DFT results

Compound, Symmetry, Case, Theory, Remark, Result, measured
Ge2Si2TiW(110) surface, F222, 4.1 Å thin film, DFT-PBEsol, -, mean NN distance 2.469 Å; z_max − z_min of the slab's atomic positions 3.352 Å; shortest interatomic distance 2.426 Å, -
AlGa2N3(11-20) surface, P3m1, 6.4 Å thin film, r2SCAN+rVV10, -, ionization potential 6.01 eV, -
GeSiW, I4mm, "molybdenum substitutional on tungsten (MoW), sublattice concentration 1/9", PET-MAD-S 1.6 (machine-learned potential), -, ΔE_sub -0.58 eV, -
ordered Sn0.25Si0.25Ge0.5, P3m1, -, PET-OMat-S (machine-learned potential), -, highest phonon frequency at q = 0 for the cell used in the calculation 357.1 1/cm; mixing enthalpy with respect to P3m1 SnSi3 and P3m1 SnGe3 12.19 meV/atom, -
S7SeSn3Ti, Cm, -, PBEsol0, -, calculated maximum gap around the Fermi energy 1.769 eV; calculated HOMO-LUMO energy gap ΔE_HL 1.769 eV, -
In3PAsSb, Cm, "(010) surface, 6.6 Å film", WC, -, ionization potential 4.84 eV, -
Sb4Se3Te3, Pm, "sheet, 2 layers", hybrid DFT (HSE06), -, calculated E_g 0.79 eV, bulk Sb2Se1.5Te1.5 (alloy): optical gap 0.09 eV (optical properties)
B2Re2Ru, P4/mbm, "tungsten substitutional on rhenium (WRe), doped with 12.5% tungsten", DFT (r2SCAN), -, a 5.476 Å; lattice parameter c 3.622 Å; ⟨d⟩ from the doped site to its 15 NNs 2.649 Å; change in cell volume per atom 0.443 %, -
In2SeS, P3m1, "sheet, 3 layers", r2SCAN+D3(BJ), doubtful, ionization potential 6.03 eV, -
ordered Mg0.25Cd0.25Zn0.5O(010) surface, Amm2, 11.8 Å thin film, vdW-DF-cx, -, work function φ 5.15 eV, -
Ta2W2Mo, I4mm, "(110) surface, 9.1 Å film", DFT-PBE, -, mean NN distance 2.705 Å; z_max − z_min of the slab's atomic positions 6.761 Å; shortest interatomic distance 2.634 Å, -
Se4SnZr, P2/m, "iodine substitutional on selenium (ISe) (next to 2 Sn and 1 Zr), sublattice concentration 1/16", DFT (LDA), -, D(E) averaged from about 0.4 eV below to about 0.4 eV above E_F 0.243 states/eV per atom, -
HfSiO4, I41/amd, "(110) surface, 4.6 Å film", DFT (LDA), -, E_vac − E_CBM 4.21 eV, -
ordered Hf0.5Zr0.5GeO4, I-4, "bismuth substitutional on germanium (BiGe) (site 2 of 2), sublattice concentration 1/4", DFT-PBEsol, -, total spin moment per cell 0.912 Bohr magnetons; largest local spin magnetic moment μ_spin 0.177 Bohr magnetons, -
GeSSb2Te3, R3m, "two-dimensional crystal, 1 layer thick", vdW-DF-cx, -, energy of cleavage 0.50 J/m², -
polar orthorhombic O2Zr(100) surface, -, 5.3 Å thin film, HSE06@PBE, -, E_vac − E_CBM 2.90 eV, O2Zr (phase not stated): electron affinity 2.07 eV